Compound  Space group  Case  Theory  Result
fluorite-type PtSn2  Fm-3m, #225  (001)-plane biaxial strain: -2.4%  r²SCAN  mean density of states in a window of roughly ±0.2 eV centred on EF 0.298 states/eV per atom; average Fermi velocity 9.460 10⁵ m/s
Ag3In4  I4/mmm, #139  (001)-plane biaxial strain: -1.5%  LDA  mean density of states in a window of roughly ±0.2 eV centred on EF 0.319 states/eV per atom; E_strained − E_unstrained 2.617 meV/atom; mean in-plane stress (negative in compression) -1.488 GPa
PdCoGaAl  P4mm  -  rSCAN  mean density of states in a window of roughly ±0.2 eV centred on EF 0.311 states/eV per atom; average Fermi velocity 6.818 10⁵ m/s; electron spin polarization in an energy window around EF 8.55 %; maximum local spin moment 0.946 μ_B
CdPbSe2  P4mm, #99  -  r²SCAN+rVV10  mean density of states in a window of roughly ±0.2 eV centred on EF 0.116 states/eV per atom
RuTaO4  Cmmm, #65  at p = 5 GPa  r²SCAN  mean density of states in a window of roughly ±0.2 eV centred on EF 0.459 states/eV per atom; electron spin polarization in an energy window around EF -82.77 %; maximum local spin moment 0.815 μ_B
HfNiSi2  Pmma, #51  cell parameters taken from HfPtSi2  GGA-PBEsol  mean density of states in a window of roughly ±0.2 eV centred on EF 0.454 states/eV per atom
CoNiO2  R-3m  -  GGA-PBE  mean density of states in a window of roughly ±0.2 eV centred on EF 0.582 states/eV per atom; average Fermi velocity 1.476 10⁵ m/s; electron spin polarization in an energy window around EF -99.93 %; maximum local spin moment 2.339 μ_B
Mo2AlC MAX phase  -  at p = 3 GPa  r²SCAN  mean density of states in a window of roughly ±0.2 eV centred on EF 0.445 states/eV per atom
vanadium-gallium  Cmmm, #65  -  GGA-PBE  mean density of states in a window of roughly ±0.2 eV centred on EF 1.133 states/eV per atom; average Fermi velocity 2.834 10⁵ m/s
Co2Cu2Al  Imm2, #44  uniaxial [100] strain of -1.5%, laterally clamped  optB88-vdW  mean density of states in a window of roughly ±0.2 eV centred on EF 0.655 states/eV per atom; electron spin polarization in an energy window around EF -36.47 %; maximum local spin moment 1.381 μ_B
Ti3WIrCu5  Amm2, #38  at p = 4 GPa  r²SCAN+rVV10  mean density of states in a window of roughly ±0.2 eV centred on EF 0.623 states/eV per atom
CuMg4As3  P-6m2, #187  at p = 4 GPa  GGA-PBE  mean density of states in a window of roughly ±0.2 eV centred on EF 0.247 states/eV per atom